Computed values

Task: estimate the PBEsol result for Pd<sub>Al</sub> in CsCl-type ruthenium aluminide (remark: not checked against measurements).
Answer: one third of the trace of the isotropic elastic dipole tensor, Tr(P)/3 (positive if the defect expands the lattice) 3.2 eV

Task: estimate the r2SCAN result for Pd<sub>Mo</sub> in Mo (molybdenum) (remark: the same calculation in PBEsol missed its lab check).
Answer: one third of the trace of the isotropic elastic dipole tensor, Tr(P)/3 (positive if the defect expands the lattice) -1.2 eV

Task: estimate the PBEsol result for Mo<sub>Ni</sub> in CaF2-type nickel disilicide (remark: not checked against measurements).
Answer: one third of the trace of the isotropic elastic dipole tensor, Tr(P)/3 (positive if the defect expands the lattice) 6.8 eV

Task: estimate the RPBE result for V<sub>Co</sub> in fcc cobalt (at the lowest point of the migration energy curve) (remark: this method missed its lab check).
Answer: one third of the trace of the isotropic elastic dipole tensor, Tr(P)/3 (positive if the defect expands the lattice) -4.0 eV

Task: estimate the PBEsol result for interstitial He in fluorite-type CoSi2 (Fm-3m) (in the lowest form on its migration path) (remark: not checked against measurements).
Answer: one third of the trace of the isotropic elastic dipole tensor, Tr(P)/3 (positive if the defect expands the lattice) 4.2 eV

Task: estimate the r2SCAN result for Cl on C's site in rock-salt TaC (Fm-3m) (remark: not checked against measurements).
Answer: one third of the trace of the isotropic elastic dipole tensor, Tr(P)/3 (positive if the defect expands the lattice) 25.3 eV

Task: estimate the RPBE result for Hf<sub>Ni</sub> in Ni (nickel) (remark: this method missed its lab check).
Answer: one third of the trace of the isotropic elastic dipole tensor, Tr(P)/3 (positive if the defect expands the lattice) 10.5 eV

Task: estimate the RPBE result for Nb on Al's site in Al (Fm-3m) (remark: the same calculation in PBEsol missed its lab check).
Answer: one third of the trace of the isotropic elastic dipole tensor, Tr(P)/3 (positive if the defect expands the lattice) 0.2 eV

Task: estimate the HSE06 result for Ag<sub>i</sub> in zinc blende Si<sub>0.5</sub>Ge<sub>0.5</sub> (ordered phase of the alloy, lowest-energy point on the hopping path) (remark: not checked against measurements).
Answer: isotropic elastic dipole in charge state +1 with the Fermi level at the VBM (positive for lattice expansion) 8.8 eV

Q: What does HSE06 give for Mg<sub>i</sub> in BN (boron nitride) (F-43m) (at the lowest point of the migration energy curve) (remark: not checked against measurements)?
A: The isotropic elastic dipole in charge state +2 with the Fermi level at the VBM (positive for lattice expansion) is 34.2 eV.

Task: estimate the RPBE result for Cd<sub>Ir</sub> in Ir (iridium) (remark: the same calculation in PBEsol missed its lab check).
Answer: one third of the trace of the isotropic elastic dipole tensor, Tr(P)/3 (positive if the defect expands the lattice) 9.2 eV

Task: estimate the DD-r²SCAN result for La<sub>Ca</sub> in CaF<sub>2</sub> (calcium fluoride) (Fm-3m) (energetically preferred configuration in each charge state) (remark: not checked against measurements).
Answer: isotropic elastic dipole in charge state +1 with the Fermi level at the VBM (positive for lattice expansion) 6.2 eV